Simulation summary

We ran DFT (PBEsol) on In1 N6 Y5 (space group C2/m, #12) and found that its average nearest-neighbor distance at the 6-coordinate Y site is 2.409 Å.